Calculated properties

r2SCAN0 predicts that HgZnTe2 (space group P-4m2) has a calculated band gap of 1.84 eV.

LAK predicts that SiGe (space group P-3m1) (+3% biaxial strain in the (0001) plane) has a calculated band gap of 0.40 eV. In experiments on Si0.5Ge0.5 (alloy, amorphous), the optical gap is 1.43 eV (film, hydrogenated a-Si,Ge:H, about 50 at.% Ge, magnetron sputtered, Tauc plot).

PBE0 predicts that HfO₈Si₂Zr (space group P2, monoclinic) has a calculated band gap of 6.16 eV.

GGA-PBEsol gives In2GaAlO6 (space group Cm) a calculated band gap of 1.54 eV.